Simulation summary

- Rh7Pt2 (P-31m): r2SCAN per-atom electron population of the occupied Rh(4d) states 8.1, occupied Rh 4d band centre relative to E_F -3.07 eV, per-atom electron population of the occupied Pt(5d) states 8.8, occupied Pt 5d band centre relative to E_F -3.98 eV
- V2RuGa (F-43m): r2SCAN per-atom electron population of the occupied Ga(4p) states 2.6, occupied Ga 4p band centre relative to E_F -3.43 eV
- LaRhGeN (P4/nmm): r2SCAN per-atom electron population of the occupied La(5d) states 1.6, occupied La 5d band centre relative to E_F -3.22 eV, per-atom electron population of the occupied La(4f) states 0.2, occupied La 4f band centre relative to E_F -2.42 eV, per-atom electron population of the occupied Rh(4d) states 8.4, occupied Rh 4d band centre relative to E_F -2.86 eV
- Na10O3Br4 (I4/mmm): r2SCAN per-atom electron population of the occupied O(2p) states 5.4, occupied O 2p band centre relative to the VBM -0.28 eV, per-atom electron population of the occupied Br(4p) states 5.7, occupied Br 4p band centre relative to the VBM -3.17 eV
- Sr3Zn9Ga2 (Immm): r2SCAN per-atom electron population of the occupied Zn(3d) states 10, occupied Zn 3d band centre relative to E_F -7.49 eV, per-atom electron population of the occupied Ga(4s) states 1.7, occupied Ga 4s band centre relative to E_F -6.33 eV, per-atom electron population of the occupied Ga(4p) states 3.4, occupied Ga 4p band centre relative to E_F -2.75 eV
- Hf6In2N (Fm-3m): r2SCAN per-atom electron population of the occupied Hf(5d) states 2.9, occupied Hf 5d band centre relative to E_F -1.79 eV, per-atom electron population of the occupied In(5s) states 1.0, occupied In 5s band centre relative to E_F -6.53 eV, per-atom electron population of the occupied In(5p) states 2.5, occupied In 5p band centre relative to E_F -2.61 eV
- Sr3Ni6Sb4P2 (Immm): r2SCAN per-atom electron population of the occupied Ni(3d) states 9.0, occupied Ni 3d band centre relative to E_F -2.05 eV, per-atom electron population of the occupied Sb(5s) states 1.7, occupied Sb 5s band centre relative to E_F -9.99 eV, per-atom electron population of the occupied Sb(5p) states 3.9, occupied Sb 5p band centre relative to E_F -3.49 eV
- EuF3 (Pnma): r2SCAN per-atom electron population of the occupied Eu(5d) states 0.9, occupied Eu 5d band centre relative to the VBM -3.37 eV, per-atom electron population of the occupied Eu(4f) states 6.1, occupied Eu 4f band centre relative to the VBM -0.68 eV, per-atom electron population of the occupied F(2p) states 5.5, occupied F 2p band centre relative to the VBM -2.49 eV